Calculated properties

SiBr₄ + TiCl₄ → SiBr₃Cl + TiBrCl₃ (gas-phase ligand exchange) was studied in PW6B95-D3(BJ)//ωB97X-D3(BJ) (remark: not checked against measurements), where its activation enthalpy at 298 K (from separated reactants, singlet path) equals 106.7 kJ/mol.
Within PW6B95-D3(BJ)//ωB97X-D3(BJ), the gas-phase ligand exchange Mo((CH3)3CN)2Cl2 + SiH3N(CH3)2 → Mo((CH3)3CN)2(N(CH3)2)Cl + SiH3Cl (remark: not checked against measurements) is found to have an activation enthalpy at 298 K (from separated reactants, singlet path) of 9.2 kJ/mol.
Within PW6B95-D3(BJ)//ωB97X-D3(BJ), the gas-phase addition reaction of RuOF₄ with HBr giving Ru(OH)BrF₄ (remark: not checked against measurements; spin-contaminated; part of the path wasn't followed, so the barrier may be higher; a far lower saddle may exist) is found to have an activation enthalpy at 298 K (from separated reactants, triplet path) of 108.6 kJ/mol.
Within PBE0-D3(BJ)//ωB97X-D3(BJ), MoCl₄F + HF → MoCl₃F₂ + HCl (gas-phase protonolysis) (remark: the same calculation in ωB97M-V missed its lab check on activation energies) is found to have an activation enthalpy at 298 K (from separated reactants, doublet path) of 11.6 kJ/mol.
Ta(NH₂)Cl₄ + NH₃ → Ta(NH₂)₂Cl₃ + HCl (gas-phase protonolysis) was studied in PW6B95-D3(BJ)//ωB97X-D3(BJ) (remark: the same calculation in ωB97M-V missed its lab check on activation energies), where its activation enthalpy at 298 K (from separated reactants, singlet path) equals 48.1 kJ/mol.
Within PBE0-D3(BJ)//ωB97X-D3(BJ), Ti(OH)₃F + H₂O → Ti(OH)₄ + HF (gas-phase protonolysis) (remark: the same calculation in ωB97M-V missed its lab check on activation energies; the saddle lies below the separated products) is found to have an activation enthalpy at 298 K (from separated reactants, singlet path) of 28.1 kJ/mol.
Within PBE0-D3(BJ)//ωB97X-D3(BJ), the gas-phase protolysis SiH(CH3)3 + CH3C(O)OH → Si(CH3)3(OC(CH3)(O)) + H2 (remark: the same calculation in ωB97M-V missed its lab check on activation energies) is found to have an activation enthalpy at 298 K (from separated reactants, singlet path) of 99.3 kJ/mol.
Within PBE0-D3(BJ)//ωB97X-D3(BJ), InH(CH₃)₂ + SiH₄ → InH₂(CH₃) + SiH₃CH₃ (gas-phase ligand exchange) (remark: not checked against measurements) is found to have an activation enthalpy at 298 K (from separated reactants, singlet path) of 112.2 kJ/mol.
the gas-phase reaction Ir[MeC(NMe)2](CO)₂ + Cl → Ir(CH₃NC(CH₂)NCH₃)(CO)₂ + HCl (Me-amd: N,N'-dimethylacetamidinate) was studied in PBE0-D3(BJ)//ωB97X-D3(BJ) (remark: the same calculation in ωB97M-V missed its lab check on activation energies; the saddle lies below the separated products), where its activation enthalpy at 298 K (from separated reactants, doublet path) equals -46.2 kJ/mol.
SiH₂I₂ + SiF₄ → SiHFI₂ + SiHF₃ (gas-phase ligand exchange) was studied in CCSD(T)//ωB97X-D3(BJ) (remark: not checked against measurements; its basis overbinds saddles with such heavy atoms, so the barrier is probably too low), where its activation enthalpy at 298 K (from separated reactants, singlet path) equals 184.9 kJ/mol.
Within CCSD(T)//ωB97X-D3(BJ), WCl₅F + HF → WCl₄F₂ + HCl (gas-phase protonolysis) (remark: the same calculation in ωB97M-V missed its lab check on activation energies; its basis overbinds saddles with such heavy atoms, so the barrier is probably too low) is found to have an activation enthalpy at 298 K (from separated reactants, singlet path) of 78.4 kJ/mol.
the gas-phase reaction of Pt(CH₃)₂(CO)₂ with H₂O giving the oxidative-addition product PtH(CH₃)₂(OH)(CO)₂ was studied in PW6B95-D3(BJ)//ωB97X-D3(BJ) (remark: the same calculation in ωB97M-V missed its lab check on activation energies), where its activation enthalpy at 298 K (from separated reactants, singlet path) equals 289.5 kJ/mol.